1. Cu(111) (clean) vs. a-Al2O3 (7.2 OH nm⁻²), initial uptake of isopropoxodimethylaluminium after the inhibitor bis(dimethylamino)dimethylsilane (100 Pa; a full layer wherever it stays), precursor partial pressure 10 Pa: transition-state theory on r2SCAN+rVV10 (no better than guessing on published processes) (remark: this method missed its lab check on sticking probabilities; first steps on ideal surfaces, not a film's selectivity; one patch of a glass that a learned potential made; the slab has a lower form; this approach missed its lab check on selectivity) log10 of the relative uptake rate on Cu(111) versus Al2O3 at 150 °C 0.0